CdTiBi2 in R3m, on the lattice of CdTiSb2 by hybrid DFT (HSE06) → calculated band-gap energy 0.33 eV
Hf3Ir in P63/mmc, No. 194, at a pressure of 5 GPa by PW91 → calculated band-gap energy 0.00 eV
InGa3As2Sb2 in Amm2, No. 38, (010) plane strained biaxially by +1.5% by hybrid DFT (HSE06) (remark: doubtful: the step to a band edge, which was taken from another method's bands, may not hold here) → calculated band-gap energy 0.00 eV
MnBi2S4 in R-3m by vdW-DF2 → calculated band-gap energy 0.89 eV